First-principles data

crystal, space group, functional, result
Cs6PdRb2, Fm-3m, r²SCAN+rVV10, "charge-current spin polarization P_j (majority spin positive) 0.00 %; RMS Fermi velocity v_F,rms 3.12 10⁵ m/s; lowest Drude plasma frequency in any crystal direction 1.69 eV; ρλ 59.0 10⁻¹⁶ Ω m²; best-axis resistivity scaling figure of merit ρ_0 × λ 59.0 10⁻¹⁶ Ω m²; resistivity × electron MFP, worst axis 59.0 10⁻¹⁶ Ω m²"
C2TaTi, R-3m, r²SCAN, "charge-current spin polarization P_j (majority spin positive) 0.00 %; lowest Drude plasma frequency in any crystal direction 6.19 eV; free-carrier plasma frequency along the direction where it is highest 6.46 eV; ρλ 9.7 10⁻¹⁶ Ω m²; best-axis resistivity scaling figure of merit ρ_0 × λ 9.3 10⁻¹⁶ Ω m²; resistivity × electron MFP, worst axis 10.0 10⁻¹⁶ Ω m²"
LiOPd2Ti3, Fd-3m, r²SCAN, "charge-current spin polarization P_j (majority spin positive) -8 %; lowest Drude plasma frequency in any crystal direction 1.82 eV; free-carrier plasma frequency along the direction where it is highest 1.82 eV; ρλ 24.1 10⁻¹⁶ Ω m²; best-axis resistivity scaling figure of merit ρ_0 × λ 24.1 10⁻¹⁶ Ω m²; resistivity × electron MFP, worst axis 24.1 10⁻¹⁶ Ω m²"
ordered Hg0.25Cd0.75, Pm-3m, r²SCAN, "charge-current spin polarization P_j (majority spin positive) 0.00 %; lowest Drude plasma frequency in any crystal direction 9.15 eV; free-carrier plasma frequency along the direction where it is highest 9.15 eV; ρλ 8.7 10⁻¹⁶ Ω m²; best-axis resistivity scaling figure of merit ρ_0 × λ 8.7 10⁻¹⁶ Ω m²; resistivity × electron MFP, worst axis 8.7 10⁻¹⁶ Ω m²"
P12PrRu4, Im-3, r²SCAN, "charge-current spin polarization P_j (majority spin positive) 0.00 %; lowest Drude plasma frequency in any crystal direction 1.57 eV; free-carrier plasma frequency along the direction where it is highest 1.57 eV; ρλ 52.5 10⁻¹⁶ Ω m²; best-axis resistivity scaling figure of merit ρ_0 × λ 52.5 10⁻¹⁶ Ω m²; resistivity × electron MFP, worst axis 52.5 10⁻¹⁶ Ω m²"
Pt3Te2, R-3m, r²SCAN+D4, "charge-current spin polarization P_j (majority spin positive) 0.00 %; RMS Fermi velocity v_F,rms 7.02 10⁵ m/s; a-axis plasma frequency 6.00 eV; plasma frequency along the b axis 6.00 eV; ω_p (E ∥ c) 4.02 eV; lowest Drude plasma frequency in any crystal direction 4.02 eV"
CdHgZn, Ama2, r²SCAN+rVV10, "charge-current spin polarization P_j (majority spin positive) 0.00 %; RMS Fermi velocity v_F,rms 13.83 10⁵ m/s; lowest Drude plasma frequency in any crystal direction 7.07 eV; ρλ 13.5 10⁻¹⁶ Ω m²; best-axis resistivity scaling figure of merit ρ_0 × λ 12.9 10⁻¹⁶ Ω m²; resistivity × electron MFP, worst axis 14.6 10⁻¹⁶ Ω m²"
HoScHg, Pnma, r²SCAN, "charge-current spin polarization P_j (majority spin positive) 0.00 %; lowest Drude plasma frequency in any crystal direction 1.49 eV; free-carrier plasma frequency along the direction where it is highest 1.53 eV; ρλ 62.9 10⁻¹⁶ Ω m²; best-axis resistivity scaling figure of merit ρ_0 × λ 57.6 10⁻¹⁶ Ω m²; resistivity × electron MFP, worst axis 71.2 10⁻¹⁶ Ω m²"
Cu5Si3, P63/mcm, r²SCAN, "charge-current spin polarization P_j (majority spin positive) 0.00 %; lowest Drude plasma frequency in any crystal direction 4.30 eV; free-carrier plasma frequency along the direction where it is highest 4.97 eV; ρλ 14.2 10⁻¹⁶ Ω m²; best-axis resistivity scaling figure of merit ρ_0 × λ 12.0 10⁻¹⁶ Ω m²; resistivity × electron MFP, worst axis 15.6 10⁻¹⁶ Ω m²"
Mg2RuY2, I4/mmm, r²SCAN+rVV10, "charge-current spin polarization P_j (majority spin positive) 0.00 %; RMS Fermi velocity v_F,rms 6.20 10⁵ m/s; lowest Drude plasma frequency in any crystal direction 4.09 eV; ρλ 16.1 10⁻¹⁶ Ω m²; best-axis resistivity scaling figure of merit ρ_0 × λ 11.5 10⁻¹⁶ Ω m²; resistivity × electron MFP, worst axis 20.0 10⁻¹⁶ Ω m²"
Cr3CsS3, Fmmm, r²SCAN, charge-current spin polarization P_j (majority spin positive) 0.00 %
HfMo, Pm-3m, r²SCAN, "charge-current spin polarization P_j (majority spin positive) 0.00 %; lowest Drude plasma frequency in any crystal direction 8.43 eV; free-carrier plasma frequency along the direction where it is highest 8.43 eV; ρλ 4.0 10⁻¹⁶ Ω m²; best-axis resistivity scaling figure of merit ρ_0 × λ 4.0 10⁻¹⁶ Ω m²; resistivity × electron MFP, worst axis 4.0 10⁻¹⁶ Ω m²"